First-principles data

According to PBEsol (partly with r²SCAN force constants) + T-matrix and Boltzmann transport, interstitial Al in 4H-SiC (space group P63mc) (4H polytype, charge +1, no free-carrier scattering, averaged over directions) (remark: the same calculation in r2SCAN missed its lab check on dopants that give free carriers; the defect's scattering is probably a little low; from a small supercell, whose images affect the defect strongly) has a lattice thermal conductivity (LTC) with 1 × 10^17 defects/cm^3 at T = 300 K of 424 W m-1 K-1, a phonon heat conductivity for 1 × 10¹⁸ defects per cubic centimetre at 300 K of 409 W m-1 K-1, a phonon thermal conductivity at 300 K and a defect density of 1 × 10¹⁹ cm⁻³ of 328 W m-1 K-1 and a kph (300 K, defect conc. 1e20 cm⁻³) of 176 W m-1 K-1. At the PBEsol (partly with r²SCAN force constants) + T-matrix and Boltzmann transport level, a carbon atom occupying an indium lattice site in hexagonal InN (defect charge +1, C in a relaxed off-site position, scattering by free carriers excluded, 1e20 defects per cm³) (remark: the same calculation in r2SCAN missed its lab check on dopants that give free carriers; the defect's scattering is probably a little low; from a small supercell, whose images affect the defect strongly; the host's gap nearly or wholly closes in this functional) shows an in-plane (⊥ c) lattice thermal conductivity at 300 K of 23.1 W m-1 K-1 and a lattice thermal conductivity along the c axis at 300 K of 28.7 W m-1 K-1. According to PBEsol (partly with r²SCAN force constants) + T-matrix and Boltzmann transport, a chromium atom occupying a magnesium lattice site in MgO (magnesium oxide) (space group #225) (charge q = 0, 2S = 4, n_def = 1×10²⁰ cm⁻³) (remark: the same calculation in r2SCAN missed its lab check; leaves out scattering by the defect's spin or reorientation; may not be converged in the phonon mesh; sensitive to a small gap between the defect's levels) has a lattice thermal conductivity (T = 300 K, boundary mean free path Λb = 20 nm) of 17.6 W m-1 K-1, a lattice thermal conductivity (T = 300 K, boundary mean free path Λb = 100 nm) of 27.3 W m-1 K-1 and a lattice thermal conductivity (T = 300 K, boundary mean free path Λb = 1000 nm) of 35.9 W m-1 K-1. At the r²SCAN + T-matrix and Boltzmann transport level, a magnesium interstitial defect in cubic AsIn (space group #216) ([defect] = 1×10²⁰ cm⁻³, q = +2, ignoring scattering from mobile carriers) (remark: this method missed its lab check on dopants that give free carriers; the defect's scattering is probably a little low; the host's gap nearly or wholly closes in this functional) shows a lattice thermal conductivity (T = 300 K, boundary mean free path Λb = 20 nm) of 2.58 W m-1 K-1, a lattice thermal conductivity (T = 300 K, boundary mean free path Λb = 100 nm) of 5.27 W m-1 K-1 and a lattice thermal conductivity (T = 300 K, boundary mean free path Λb = 1000 nm) of 10.7 W m-1 K-1. At the r²SCAN + T-matrix and Boltzmann transport level, a barium atom occupying an indium lattice site in cubic In2O3 (In(S6) site, q = -1, without phonon-carrier scattering, n_def = 1e20 cm⁻³) (remark: this method missed its lab check on dopants that give free carriers; the defect's scattering is probably a little low) shows a lattice thermal conductivity (T = 300 K, boundary mean free path Λb = 20 nm) of 3.35 W m-1 K-1, a lattice thermal conductivity (T = 300 K, boundary mean free path Λb = 100 nm) of 5.14 W m-1 K-1 and a lattice thermal conductivity (T = 300 K, boundary mean free path Λb = 1000 nm) of 7.97 W m-1 K-1. At the HSE06 (partly with r²SCAN force constants) + T-matrix and Boltzmann transport level, an arsenic atom occupying a selenium lattice site in zinc-blende SeZn (space group #216) ([defect] = 1×10²⁰ cm⁻³, q = -1, ignoring scattering from mobile carriers) (remark: the same calculation in r2SCAN missed its lab check on dopants that give free carriers; the defect's scattering is probably a little low; the change in the bonds probably reaches beyond the atoms calculated) shows a lattice thermal conductivity (T = 300 K, boundary mean free path Λb = 20 nm) of 3.95 W m-1 K-1, a lattice thermal conductivity (T = 300 K, boundary mean free path Λb = 100 nm) of 7.86 W m-1 K-1 and a lattice thermal conductivity (T = 300 K, boundary mean free path Λb = 1000 nm) of 13.0 W m-1 K-1. At the r²SCAN + T-matrix and Boltzmann transport level, a titanium atom occupying an aluminum lattice site in AlSb (aluminum antimonide) (space group #216) (defect conc. 1E20/cm3, q = -1, 2 unpaired e⁻, excl. free-carrier scattering) (remark: this method missed its lab check on dopants that give free carriers; the defect's scattering is probably a little low; leaves out scattering by the defect's spin or reorientation) shows a lattice thermal conductivity at 300 K with defect scattering from force-constant changes only of 31.7 W m-1 K-1. According to PBEsol (partly with r²SCAN force constants) + T-matrix and Boltzmann transport, a nickel atom occupying a gallium lattice site in hexagonal GaN (charge state -1, 2 unpaired electrons, free-carrier scattering neglected, defect concentration 1 × 10²⁰ cm⁻³, directionally averaged) (remark: the same calculation in r2SCAN missed its lab check on dopants that give free carriers; the defect's scattering is probably a little low; leaves out scattering by the defect's spin or reorientation; from a small supercell, whose images affect the defect strongly; sensitive to a small gap between the defect's levels) has a lattice thermal conductivity (T = 300 K, boundary mean free path Λb = 20 nm) of 16.6 W m-1 K-1, a lattice thermal conductivity (T = 300 K, boundary mean free path Λb = 100 nm) of 37.0 W m-1 K-1 and a lattice thermal conductivity (T = 300 K, boundary mean free path Λb = 1000 nm) of 66.3 W m-1 K-1.